optB88-vdW//rev-vdW-DF2 gives SiCl<sub>2</sub>I<sub>2</sub> on Si-terminated Mo<sub>3</sub>Si(110) (remark: the same calculation in rev-vdW-DF2 missed its lab check on binding energies) a harmonic free energy of adsorption at 10 Pa (200 °C) of -0.80 eV, a harmonic free energy of adsorption at 10 Pa (300 °C) of -0.53 eV and a harmonic free energy of adsorption at 10 Pa (400 °C) of -0.26 eV. scalar-relativistic ωB97M-V gives an isolated pair of neutral Cd and W atoms (lowest electronic state found, relative to the separate atoms) (remark: not checked against measurements) an interaction energy (0.4 Å apart) of 7928.9 eV, an interaction energy (0.45 Å apart) of 5470.0 eV, an interaction energy (0.5 Å apart) of 3875.5 eV, an interaction energy (0.6 Å apart) of 2100.7 eV, an interaction energy (0.7 Å apart) of 1203.5 eV and an interaction energy (0.8 Å apart) of 704.6 eV. rev-vdW-DF2//r2SCAN+rVV10 predicts that the reaction HfCp(NMe2)3 → C11H22HfN3* + H* (by C-H scission; HfCp(NMe2)3 = (cyclopentadienyl)tris(dimethylamido)hafnium) at a full inhibitor layer of pyrrole (bound by pyrrole → C4H4N* + ½ H2; 4.0 per nm²) on Cu(111) (clean surface) (1.48 nm² cell) (remark: not checked against measurements; a product has no bond to the surface, and might desorb; the inhibitors move aside, over an unknown barrier) has a reaction energy (from the separated reactants to the adsorbed products) of -0.29 eV. HSE06 ΔSCF on r2SCAN+rVV10 geometries predicts that a surface As atom (bonded to 2 Ga and As; level with the surface's top heavy atom; one of 4 alike) of GaAs(100)-(2×2), ending in As dimers with one H each (remark: its lab check passed, but had no case like this; its calibration, in a metal, may not carry over) has a core-level As 3d5/2 binding energy (from the vacuum level, calibrated to one measured line) of 45.67 eV. r2SCAN+rVV10 gives the reaction [C2H3O2]* + Ru(tmm)(CO)3 → [C2H3O2]Ru(tmm)(CO)2* + CO (Ru(tmm)(CO)3 = tricarbonyl(trimethylenemethane)ruthenium) at a full inhibitor layer of acetic acid (bound by AcOH + OH* → C2H3O2* + H2O; 3.4 per nm²), less one molecule per cell, on amorphous WO<sub>3</sub> surface bearing 4.1 OH groups per square nanometer, a model of the native oxide on W metal (1.46 nm² cell) (remark: an unconfirmed saddle; one patch of a glass that a learned potential made) a Bader charge of the reacting O atom at the transition state of -1.19 e, a Bader charge of the reacting Ru atom at the transition state of 0.89 e and a Bader charge of the reacting C atom at the transition state of 1.16 e. CCSD(T)//ωB97X-D3(BJ) predicts that the gas-phase ion-pair process e⁻ + InH<sub>2</sub>(NH<sub>2</sub>) → InH<sub>2</sub>⁺ + NH<sub>2</sub>⁻ + e⁻ (remark: not checked against measurements) has a thermochemical threshold energy at 0 K of 9.27 eV. PBEsol on rescaled r2SCAN geometries gives the C–C interstitial–interstitial complex in Rh in Fm-3m (108-site supercell, 2.88 Å apart, sharing 2 host neighbours, each C beside 6 Rh) (remark: not checked against measurements) a binding energy (positive if they attract) of -0.203 eV. r2SCAN+rVV10 predicts that a lone Nb atom on a free-standing graphene membrane with a divacancy, 4 of its perimeter carbon atoms being replaced by N (at the transition state for passing through) has a deformation energy of the sheet of 1.52 eV. r2SCAN with semicore states gives a Ga atom (bonded to 5 O at 1.82 to 2.15 Å) in non-crystalline In–Ga–Zn oxide with [In]:[Ga]:[Zn] = 2:1:3 (defect-free, quenched sample 2) (remark: such values missed their lab check; a learned potential made the glass) a quadrupole coupling C_Q of ⁷¹Ga of -33.7 MHz. rev-vdW-DF2 predicts that cyclo[C(CH<sub>2</sub>CH<sub>3</sub>)CH<sub>2</sub>CH<sub>2</sub>CHCHCH]* → cyclo[C(CH<sub>2</sub>CH<sub>3</sub>)CH<sub>2</sub>CHCHCHCH]* + H* on Mo(110) has a C-H distance in the transition state (breaking bond) of 1.49 Å, a magnitude of the transition state's imaginary frequency (rigid slab) of 886 cm-1, a net Bader charge on the adsorbate in the transition state of -1.18 e and a zero-point correction to the forward barrier of -0.12 eV. HSE06 on r2SCAN+rVV10 geometries gives oxygen-deficient ferroelectric o-phase Hf<sub>0.5</sub>Zr<sub>0.5</sub>O<sub>2</sub> (Pca2_1), uncompensated, O-site vacancy fraction 3.12% ((111) film at 0% biaxial strain, one quasi-random Hf16Zr16O62 cell) (remark: not checked against measurements) a theoretical band gap (counting any defect levels) of 2.36 eV. rev-vdW-DF2 gives the bond scission of adsorbed CH<sub>2</sub>CH that gives C<sub>2</sub>H<sub>2</sub>* and H* on platinum (111) (remark: this method missed its lab check) an activation barrier from the adsorbed reactant of 0.77 eV. RPBE gives adsorbed CH<sub>2</sub> on clean NiAl(110) (coverage 1.08 per nm², intact) (remark: the same calculation in r2SCAN+rVV10 missed its lab check) an adsorption energy (negative if bound) of -3.08 eV. PBE0-D3(BJ)/SMD//B3LYP-D4 gives the splitting of Y(OH)<sub>2</sub>(H<sub>2</sub>O)-OY(OH)<sub>2</sub>(H<sub>2</sub>O) (Y<sub>2</sub>O<sub>3</sub> model cluster) at the Y–O bond by H<sub>2</sub>O<sub>2</sub> (its O–O bond remaining unbroken) under aqueous conditions (3 further explicit waters, etchant at 1 mol/L, a path on which the metal first binds the new group) (remark: this method missed its lab check; includes the metal's uptake of water; the metal may hold too few waters; forms with a further bridge, which can be much lower, were left out) a Gibbs energy of the product complex relative to the separated reactants (25 °C) of -47.8 kJ/mol. PBE0-D3(BJ) on r2SCAN+rVV10 geometries predicts that one Cl2 molecule in amorphous organosilicate dielectric (SiCOH) with a CH<sub>2</sub> bridge fraction of 0.25 (model composition Si<sub>32</sub>C<sub>16</sub>O<sub>48</sub>H<sub>32</sub>) (at one cell's bottleneck, in a ring of 8 Si, 1 C and 7 O atoms, centred 1.45 Å from the nearest atom of the undisturbed glass, closest contact Cl to H 2.40 Å) (remark: not checked against measurements; the glass is a bond-switching model; for the intact gas, which may also react with the glass) has a barrier to permeation (highest point of the easiest path through the glass, relative to the free gas) of 0.74 eV and a barrier to diffusion (highest point of the easiest path through the glass, relative to the lowest site) of 1.24 eV. scalar-relativistic r2SCAN predicts that the Ar + Ga system (two neutral atoms in free space) (lowest electronic state found, the interaction energy over the bare nuclei's repulsion) (remark: not checked against measurements) has a screening function (0.2 Å apart) of 0.260, a screening function (0.25 Å apart) of 0.200, a screening function (0.3 Å apart) of 0.155, a screening function (0.35 Å apart) of 0.122, a screening function (0.4 Å apart) of 0.0990 and a screening function (0.45 Å apart) of 0.0819. ωB97M-V//ωB97X-D3(BJ) gives the gas-phase dissociation BCl(OMe)⁻ → BCl + OCH3⁻ (remark: not checked against measurements) a dissociation energy at 0 K of 3.55 eV. DD-r2SCAN predicts that Hf-site Ru in m-HfO<sub>2</sub> (in its lowest form at each charge) (remark: not checked against measurements) has a relaxation volume (charge 0) of -1.9 Å³. r2SCAN-D4/SMD//B3LYP-D4 with no outer waters and a literature proton hydration energy predicts that the aqueous half-reaction [Fe(NH3)4(H2O)2]³⁺ + e⁻ ⇌ [Fe(NH3)4(H2O)2]²⁺ (remark: the same calculation in ωB97M-V/SMD missed its lab check; the method's mean absolute error on like measurements is 0.26 V; a species may have a lower form) has a standard reduction potential vs SHE of 0.71 V. PBEsol ΔSCF on r2SCAN+rVV10 geometries gives a surface O atom (bonded to Ru, and to B of the adsorbate; 0.9 Å above the adsorbate-free surface's top heavy atom) beside reacted BH3 (split into BH2 (on O and Ru) and H (on Ru)) on Ru(0001), with a quarter layer of O in hcp hollows (2×2) (coverage 0.99 per nm²) (remark: its lab check passed, but had no case like this; other products may be lower) a core-level O 1s binding energy (from the Fermi level, calibrated to one measured line) of 529.58 eV. LAK on r2SCAN geometries gives a Ga atom (bonded to 5 O; 3.53 Å from the defect) at an O vacancy holding one H (charge +1; as H on metal; the missing O was bonded to 1 In and 2 Ga; nearest metals Ga at 1.7 Å, In at 2.2 Å, Ga at 2.5 Å, Zn at 3.0 Å and Ga at 3.5 Å) in amorphous InGaZnO<sub>4</sub> with a low mass density of 5.53 g cm⁻³ (remark: such values missed their lab check; a learned potential made the glass) a quadrupole coupling C_Q of ⁷¹Ga of -24.8 MHz. r2SCAN+rVV10 with PBEsol's Born charges and ε∞ gives perovskite SrTiO<sub>3</sub> with 6 Ti replaced by Sn in a supercell of 8 formula units (one quasi-random cell, stress-free, space group P21, pseudocubic axes a ≤ b ≤ c, single domain at 0 K and fixed strain) (remark: not checked against measurements; omits the quantum motion that keeps real SrTiO3 non-polar) a permittivity between fields of ±1 MV/cm (along b) of 23.6, a polarization induced by 1 MV/cm (along b) of 2.00 μC/cm² and an energy density stored at 1 MV/cm (along b) of 1.00 J/cm³. HSE06 gives F-site Si in sellaite (MgF<sub>2</sub>) (remark: a further charge may be stable) a highest stable charge of 3 e. transition-state theory on optB88-vdW//r2SCAN+rVV10 predicts that the reaction O-H* + HfCp2Cl2 → O-Hf(C5H5)Cl2* + CpH (HfCp2Cl2 = dichlorobis(cyclopentadienyl)hafnium) on hydroxylated monoclinic ZrO2(-111), with 4.5 bridging OH per nm² (1.33 nm² cell, gas at 10 Pa) (remark: r2SCAN+rVV10 missed its lab check on sticking probabilities; a higher saddle may lie on the way; a lower path may exist; includes a rearrangement of the surface; other bonds change too; with estimated vibrations) has a log10 of the net rate per site in s⁻¹, ignoring competing reactions (150 °C) of -0.8, a log10 of the net rate per site in s⁻¹, ignoring competing reactions (250 °C) of 1.5, a log10 of the net rate per site in s⁻¹, ignoring competing reactions (350 °C) of 1.4 and a log10 of the net rate per site in s⁻¹, ignoring competing reactions (450 °C) of 1.0. PBE0-D3(BJ)//ωB97X-D3(BJ) gives the gas-phase dissociative ionization e⁻ + ZrF4(C2H4) → ZrF3(C2H4) + F⁺ + 2 e⁻ (remark: not checked against measurements) a thermochemical threshold energy at 0 K of 23.14 eV. r2SCAN-D4//PBE0-D3(BJ) predicts that the gas-phase reaction SiH3Cl + HF → SiH3F + HCl has a reaction enthalpy at 298 K of -36.8 kJ/mol. PBEsol predicts that vacancy-compensated Gd-doped Pca2₁ Hf<sub>0.5</sub>Zr<sub>0.5</sub>O<sub>2</sub>, Gd on 6.25% of cation sites and vacancies on 1.56% of O sites ((111) film at 0% biaxial strain, one quasi-random Hf15Zr15Gd2O63 cell) (remark: not checked against measurements) has a mean static permittivity (at fixed strain) of 24.5, a static permittivity normal to the film (at fixed strain) of 24.2, a mean optical permittivity of 5.26, a static permittivity along the long axis a (at fixed strain) of 21.2, a static permittivity along b (at fixed strain) of 26.3 and a static permittivity along the polar axis c (at fixed strain) of 25.9. r2SCAN+rVV10//rev-vdW-DF2 gives SiH<sub>3</sub>I/TiSi(210) (Si termination, lattice parameters b < c < a) (remark: the same calculation in rev-vdW-DF2 missed its lab check) an adsorption energy (negative if bound) of -1.82 eV and a formation energy (against SiH4(g), HI(g) and H2(g)) of -2.51 eV. PBEsol on rescaled r2SCAN geometries predicts that a freestanding nanowire (growth direction [010], diameter 0.47 nm) of Ni<sub>2</sub>Si in Pnma (6 atoms per repeat, as Ni4Si2, 300 K, current along the wire) (remark: not checked against measurements) has a ballistic conductance of 4.00 G₀, a ballistic conductance per cross-sectional area of 1.80 ×10¹⁵ S/m², a ratio to the bulk's ballistic conductance per area of 2.72 and a ratio to the bulk's conductivity (at the same constant relaxation time) of 4.00. r2SCAN+rVV10 predicts that the etch step NF3(g) → 3 F (each on 1 Ga) + N (on 1 N), which frees N2 (NF3 breaking its N-F bond) on pristine GaN(10-10) (0.99 nm² cell) has a zero-point correction to the activation barrier (from the adsorbed state) of -0.06 eV, a zero-point correction to the transition-state energy (relative to the separated reactants) of -0.02 eV, a zero-point correction to the adsorption energy before reaction of 0.04 eV and a zero-point correction to the reaction energy (from the separated reactants to the product) of 0.01 eV. B2GP-PLYP-D3(BJ)//ωB97X-D3(BJ) predicts that gaseous IrI4 (name: iridium tetraiodide) (remark: not checked against measurements; a ground state's spin is unsure) has an adiabatic electron affinity of 3.54 eV. r²SCAN predicts that N_O in amorphous In-Ga-Zn-O (In:Ga:Zn = 4:1:1) (at an O site originally bonded to In at 2.08 Å, In at 2.12 Å, In at 2.13 Å) (remark: a learned potential made the glass; not checked against measurements, and a related check on crystals missed; one site in one model; in a larger cell the conduction band may take its electrons) has a reaction energy of filling the O vacancy (negative if favourable) (from ½N2, charge 0 when empty and -1 when filled, Fermi level at the conduction band minimum) of 1.79 eV and a reaction energy of filling the O vacancy (negative if favourable) (from ½N2, charge +2 when empty and -1 when filled, Fermi level at the conduction band minimum) of 2.64 eV.